Calculated properties

Within r2SCAN, calibrated, monoclinic S3 Sn1 Tl2 (#11) (element: Sn) is found to have an isomer shift of ¹¹⁹Sn of 1.18 mm/s.